Within detailed balance with unit sticking on rev-vdW-DF2, atomic Br adsorbed on Si-terminated C49-TiSi2(021) (axes a < c < b) (remark: this method missed its lab check on binding energies) is found to have a lg(k_des/s⁻¹) at T = 200 °C of -20.4, a lg(k_des/s⁻¹) at T = 300 °C of -14.4 and a lg(k_des/s⁻¹) at T = 400 °C of -10.1.
CH2NH adsorbed on Ni-terminated δ-Ni2Si(100) (axes b < a < c) was studied in detailed balance with unit sticking on optB88-vdW//rev-vdW-DF2 (remark: the same calculation in rev-vdW-DF2 missed its lab check on binding energies), where its lg(k_des/s⁻¹) at T = 200 °C equals 2.7, its lg(k_des/s⁻¹) at T = 300 °C equals 5.2 and its lg(k_des/s⁻¹) at T = 400 °C equals 7.0.
Si-terminated hexagonal MoSi2(10-11) with adsorbed MoF4 was studied in detailed balance with unit sticking on optB88-vdW//rev-vdW-DF2 (remark: the same calculation in rev-vdW-DF2 missed its lab check on binding energies; the surface itself rearranges), where its lg(k_des/s⁻¹) at T = 200 °C equals -8.5, its lg(k_des/s⁻¹) at T = 300 °C equals -3.6 and its lg(k_des/s⁻¹) at T = 400 °C equals -0.2.
Within detailed balance with unit sticking on rev-vdW-DF2, SiO on Al-terminated Al3Ti(110) (remark: this method missed its lab check on binding energies; some starts fell apart, so it may be short-lived) is found to have a lg(k_des/s⁻¹) at T = 200 °C of -10.1, a lg(k_des/s⁻¹) at T = 300 °C of -5.5 and a lg(k_des/s⁻¹) at T = 400 °C of -2.2.
MoO2F2_ads on molybdenum (110) was studied in detailed balance with unit sticking on r²SCAN+rVV10//rev-vdW-DF2 (remark: the same calculation in rev-vdW-DF2 missed its lab check on binding energies), where its lg(k_des/s⁻¹) at T = 200 °C equals -30.0, its lg(k_des/s⁻¹) at T = 300 °C equals -21.7 and its lg(k_des/s⁻¹) at T = 400 °C equals -15.9.
cod adsorbed on Si-terminated IrSi(011) (axes b < a < c) (cod: 1,5-cyclooctadiene) was studied in detailed balance with unit sticking on optB88-vdW//rev-vdW-DF2 (remark: the same calculation in rev-vdW-DF2 missed its lab check on binding energies), where its lg(k_des/s⁻¹) at T = 200 °C equals 2.5, its lg(k_des/s⁻¹) at T = 300 °C equals 5.5 and its lg(k_des/s⁻¹) at T = 400 °C equals 7.6.
AlH2(CH3) adsorbed on Al-terminated γ-TiAl(110) was studied in detailed balance with unit sticking on optB88-vdW//rev-vdW-DF2 (remark: the same calculation in rev-vdW-DF2 missed its lab check on binding energies), where its lg(k_des/s⁻¹) at T = 200 °C equals -2.9, its lg(k_des/s⁻¹) at T = 300 °C equals 0.6 and its lg(k_des/s⁻¹) at T = 400 °C equals 3.0.
SiH2I2 on Si-terminated CoSi2(111) was studied in detailed balance with unit sticking on optB88-vdW//rev-vdW-DF2 (remark: the same calculation in rev-vdW-DF2 missed its lab check on binding energies), where its lg(k_des/s⁻¹) at T = 200 °C equals 10.7, its lg(k_des/s⁻¹) at T = 300 °C equals 11.7 and its lg(k_des/s⁻¹) at T = 400 °C equals 12.3.